- Sc2F3Br3, substitutional Te impurity at the Br site in a sheet, 1 out of 12: GGA-PBE (remark: doubtful) electron affinity 4.7 eV
- Cs2HF (R-3m), (11-20) surface, 6.5 Å film: GGA-PBEsol electron affinity 0.8 eV